Calculated properties

At the MACE-MPA-0 (machine-learned potential) level, a MgPbSe2(11-20) slab (space group R3m, #160) (8.0 Å film) shows a surface energy of 0.27 J/m².